Simulation summary

(2×1)-reconstructed Si(100) surface with each dimer atom capped by a single Br, band of the Si-Br stretch of Br bonded to Si (mixed with the motion of the slab's own bonds; 8 modes per cell), 1.2 nm² per periodic cell; r2SCAN+rVV10; average length of the stretching bonds 2.220 Å; longitudinal Cartesian force constant between the bonded atoms 12.0 eV/Å²
N on O's site in amorphous In-Ga-Zn oxide (In:Ga:Zn = 1:4:1), at an O site originally bonded to Ga at 1.80 Å, Ga at 1.81 Å, Ga at 2.03 Å, Fermi level at the conduction band minimum, against ½N2 and ½O2; HISS (remark: a learned potential made the glass; not checked against measurements, and a related check on crystals missed; one site in one model; includes a lasting rearrangement of the glass); formation energy in charge state +1 5.80 eV